DFT results

Q: What does r2SCAN+rVV10//rev-vdW-DF2 give for extra N atom on CoAl(110) (Al/Co termination) at a pre-existing N coverage of 4.4 nm⁻² (0.91 nm² cell) (remark: the same calculation in rev-vdW-DF2 missed its lab check on clean surfaces; the program warned about an electronic state; the layer rearranges into a higher form than its reference, and a lower one may exist; the slab's lower magnetic state isn't used)?
A: The E_form using NH3 gas and H2 gas as references is 0.81 eV and the change in adsorption energy relative to the clean surface (positive = weaker binding) is 0.78 eV.

Q: What does r2SCAN with HSE06 band edges give for Te substituting for Sb in ordered AlSb0.125As0.875 (space group F-43m) (an ordered alloy, with the pure elements as reservoirs) (remark: not checked against measurements)?
A: The formation energy with the Fermi level at midgap is -0.59 eV and the q minimizing the formation energy E_f(q) at EF = Eg/2 above the VBM is 1 e.

Q: What does r2SCAN molecular dynamics give for the recoil ejection of Hf from the surface of clean monoclinic HfO2(-111) surface (kick 25° from the outward normal at a random open azimuth to the Hf atom, which has 6 Hf-O bonds to the surface and lies 0.91 Å below the highest atom, 1.31 nm² cell at 0 K) (remark: not checked against measurements; may be off, as the trajectory didn't conserve energy well)?
A: The Eth for ejection of Hf as HfO2 is 28.2 eV.

Q: What does r2SCAN give for Cl diffusion along the coincidence interface of Ir(111) with N-terminated wurtzite AlN(000-1) (matched at 4:3 surface cells, rotated by 30°, AlN strained by 1% and 1%) (remark: this method missed its lab check; an idealized interface)?
A: The Q ∥ [-101] (incl. any defect formation) is 1.49 eV, the Q ∥ [1-21] (incl. any defect formation) is 1.49 eV, the change in diffusion activation energy from bulk to boundary (direction of lowest activation energy) is -1.70 eV and the activation energy in the easiest direction minus the bulk value, plus the segregation energy is -4.38 eV.

Task: estimate the r2SCAN result for Zr substituting for Y paired with Si substituting for Y in cubic yttria (space group Ia-3) (in its lowest form at each charge) (remark: the pair may not be bound; not checked against measurements).
Answer: lowest diagonal component of the elastic dipole tensor in its principal axes, for charge state +2 and a Fermi level at the valence band edge (positive if it swells the crystal) -20.2 eV, middle principal elastic dipole moment at charge +2, Fermi level at VBM (sign convention: positive expands the crystal) -18.5 eV and P_max(q = +2, EF = E_VBM), largest eigenvalue of the elastic dipole tensor (positive = expansion) -13.4 eV

Q: What does r2SCAN give for interstitial As in ordered Ga0.25Al0.75P (space group P-43m) (an ordered alloy)?
A: The nearest-neighbour As–Ga distance, charge state +1 is 2.29 Å and the nearest-neighbour As–Al distance, charge state -1 is 2.30 Å.

Task: estimate the r2SCAN+rVV10 result for adsorbed Zn cluster of size n = 2 on Co(0001) (unreacted with the surface) (remark: this method missed its lab check).
Answer: energy change on going from the flat-lying to the heaped or upright form 1.10 eV

Task: estimate the HISS result for interstitial H in zinc-blende AlAs (space group F-43m) (net spin 0 μB at charge +1 and 1 μB at charge 0) (remark: one charge is never the lowest (negative U); one vibration describes it poorly; such values missed their lab check).
Answer: SHR in charge state +1, from the geometry of charge state 0 65, accepting-mode phonon energy ħΩ for charge state +1, along the +1/0 configuration coordinate 30 meV and accepting-mode phonon energy ħΩ for charge state 0, along the +1/0 configuration coordinate 32 meV

Q: What does RPBE//rev-vdW-DF2 give for the reaction CH2CCH* + O* → CHCCH* + OH* on the Ir(100) surface (remark: not checked against measurements)?
A: The reaction energy with each species adsorbed separately is 0.35 eV.

Q: What does PBEsol ΔSCF on HSE06 geometries give for a Si atom (bonded to 1 P at 2.33 Å, 2 Si at 2.37 to 2.39 Å and 1 Ge at 2.41 Å; bonded to the added P; 4.5 Å into the Si0.75Ge0.25 from the Si0.75Ge0.25/SiO2 interface at the channel's upper face) at P on Si's site with added H (charge 0; 1.9 Å into the Si0.75Ge0.25 from the Si0.75Ge0.25/SiO2 interface at the channel's upper face) in a stack of HfO2/SiO2 dielectric stack on the (001) surface of Si0.75Ge0.25 constrained in plane to the Si lattice constant (remark: atoms' shifts narrowly missed their lab check; one small model of the interface; the alloy is an ordered stand-in; the frozen core made Si's shifts 12% too large in test molecules)?
A: The Si 2p binding energy minus its average over interior sites of the Si0.75Ge0.25 without the defect is 0.60 eV, the Si 2p initial-state shift with respect to the average binding energy in the interior of the Si0.75Ge0.25 without the defect is 0.61 eV and the screening contribution to the Si 2p core-level shift, referenced to the average inside the Si0.75Ge0.25 without the defect is -0.01 eV.

Task: estimate the r2SCAN+rVV10 result for the reaction Al-N + H2S → Al-SH + H-N of one molecule with one Al-N bond in amorphous AlN (at one 1.87 Å bond picked as typical, with the attacked Al bonded to 4 N, and the leaving N to 3 Al at angles of 110° and 114° to the bond) (remark: a learned potential made the glass; other bonds change too; the molecule falls apart with no barrier; the attacked bond doesn't fully break).
Answer: ZPE-corrected minus uncorrected reaction energy (both measured from the free gas and the empty glass) 0.20 eV

Q: What does DD-r2SCAN give for an O substitutional in carbon (space group Fd-3m) (net spin 1 μB at charge -1 and 0 μB at charge -2) (remark: such values missed their lab check)?
A: The structural relaxation energy of the q = -1 state from the atomic positions of the q = -2 state is 0.15 eV, the SHR in charge state -1, from the geometry of charge state -2 is 2.2, the accepting-mode phonon energy ħΩ for charge state -1, along the -1/-2 configuration coordinate is 67 meV, the structural relaxation energy of the q = -2 state from the atomic positions of the q = -1 state is 0.18 eV, the SHR in charge state -2, from the geometry of charge state -1 is 2.7 and the accepting-mode phonon energy ħΩ for charge state -2, along the -1/-2 configuration coordinate is 68 meV.

Q: What does HSE06-D3(BJ)//r2SCAN+rVV10 with a ωB97M-V cluster correction give for the etch step (*Si)2SiCl2 + Br(g) → (*Si)SiBrCl2 + *Si• (Br• breaking the Si-Si back bond; once the site has reacted with 1 Cl2) on Si(100)-(2×1), with one Cl on each dimer atom (1.18 nm² cell) (remark: r2SCAN+rVV10 missed its lab check on barriers; includes the strain of a crowded layer; semilocal DFT tends to lower or remove radicals' barriers; the path was followed in a higher electronic state; without the halogen atom's spin-orbit coupling)?
A: The transition-state energy relative to the separated reactants is 0.05 eV.

Task: estimate the r2SCAN result for Bi substituting for In in bixbyite indium(III) oxide (space group Ia-3) (C2-symmetric In site, charge +2).
Answer: d_Bi–O (2 nearest O) 2.10 Å, radial force constant kr between Bi and each of its 2 nearest O neighbours 10.3 eV/Å², d(Bi–O) for the 3rd–4th nearest O atoms 2.14 Å, k_stretch(Bi–O) for the 3rd–4th nearest O 8.2 eV/Å², Bi–O distance (5th to 6th nearest O atoms) 2.17 Å and Bi–O stretching force constant for the 5th to 6th nearest O atoms 6.7 eV/Å²

Q: What does rev-vdW-DF2 give for the reaction SiHCl3* → SiHCl2* + Cl* on Ru/Si-terminated CsCl-type RuSi(110) precovered with 16.5 Ru per nm² (0.97 nm² cell) (remark: not checked against measurements; the program warned about an electronic state; an adsorbed state may be short-lived; it may split as it lands; the surface itself rearranges)?
A: The reaction energy with each species adsorbed separately is -2.54 eV.

Task: estimate the PBE0-D3(BJ)//ωB97X-D3(BJ) result for the gas-phase dissociative ionization e⁻ + SeMe(OSiMe3) → SeMe⁺ + OSiMe3 + 2 e⁻ (remark: not checked against measurements).
Answer: 0 K thermochemical threshold energy 11.50 eV

Task: estimate the PBEsol result for diffusion of the Si self-interstitial along the coincidence interface of tetragonal MoSi2(110) with Ru(0001) (matched at 7:19 surface cells, rotated by 4.2°, Ru strained by 1.6% and 1.3%) (remark: the same calculation in r2SCAN missed its lab check; an idealized interface; metastable, as the host can rebuild around the defect; the defect probably lies lower away from the interface).
Answer: segregation energy referenced to the identical defect in bulk MoSi2 (negative values favor segregation) -2.83 eV

Q: What does harmonic transition-state theory on rev-vdW-DF2 give for the reaction Al(CH3)2Cl* → Al(CH3)Cl* + CH3* on Al/Sc-terminated Al3Sc(111) precovered with 7.7 Br per nm² (1.16 nm² cell) (remark: this method missed its lab check on clean surfaces' barriers; may be too fast, as any rise to the separated fragments isn't counted)?
A: The decadic logarithm of the forward rate coefficient in s⁻¹ at 200 °C is -9.2, the decadic logarithm of the forward rate coefficient in s⁻¹ at 300 °C is -5.8, the decadic logarithm of the forward rate coefficient in s⁻¹ at 400 °C is -3.5 and the log10(reaction probability per collision from the gas) at 300 °C, site blocking by the layer ignored is -18.7.

Task: estimate the PBE0-D3(BJ)//ωB97X-D3(BJ) result for the MoF5⁺ + NiPr2 + 2e⁻ channel in electron ionization of gas-phase MoF5(NiPr2) (remark: not checked against measurements).
Answer: 0 K thermochemical threshold energy 11.95 eV

Q: What does ωB97M-V//ωB97X-D3(BJ) give for the gas-phase ligand exchange TiI4 + Ga(CH3)3 → Ti(CH3)I3 + Ga(CH3)2I (remark: not checked against measurements)?
A: The TS enthalpy at 298 K relative to separated reactants (singlet pathway, step 2 of 2) is 6.5 kJ/mol.

Q: What does r2SCAN give for interstitial H at the As core of the perfect 60° dislocation in GaAs (space group F-43m) (Burgers vector 1/2⟨110⟩, line along ⟨110⟩, glide plane (111), core structure: glide set, with a 5/7 ring and a single period, one defect per 16.0 Å of line)?
A: The nearest-neighbor distance of H in bulk, q = +1 is 1.54 Å and the Löwdin partial charge of H in the bulk for the +1 charge state is -0.03 e.

Task: estimate the r2SCAN+rVV10//rev-vdW-DF2 result for the elementary step CH3NCH2* + * → CH3NCH* + H* on Ni2Al3(10-11) with Al termination (remark: the same calculation in rev-vdW-DF2 missed its lab check).
Answer: forward activation barrier from the adsorbed reactant 0.71 eV and saddle-point energy with respect to the gaseous reactant -1.97 eV

Task: estimate the r2SCAN result for Y-doped ZnO (P63mc, 1.39% of Zn sites substituted, 5.9×10²⁰ cm⁻³) (periodic array of neutral dopants, at the undoped r2SCAN lattice, no spin-orbit coupling) (remark: not checked against measurements).
Answer: doping shift ΔEv of the lowest-energy component of the split VB edge -0.258 eV, spectral weight w of the lowest-lying state split from the VB edge 10 %, Ev(doped) − Ev(undoped) for the second-lowest sublevel of the split edge 0.014 eV and share of the valence-band-edge spectral weight in the second-lowest split level 85 %

Q: What does r2SCAN+rVV10 give for a shorted capacitor of wurtzite Ga0.67Sc0.33N (0001) between Si-ended CoSi2(111) electrodes (8 cation planes thick, ordered alloy with zigzag chains of the rarer cation, fluorite-type CoSi2 strained to fit the film, abrupt single-domain model, at the interface that the polarization points away from) (remark: not checked against measurements)?
A: The interfacial N–Si contact density (N in the film, Si in the electrode) is 8.2 per nm², the minimum distance between N in the film and Si in the electrode is 1.80 Å, the average N(film)–Si(electrode) contact distance is 1.83 Å, the interfacial N–Co contact density (N in the film, Co in the electrode) is 3.5 per nm², the minimum distance between N in the film and Co in the electrode is 2.08 Å and the average N(film)–Co(electrode) contact distance is 2.19 Å.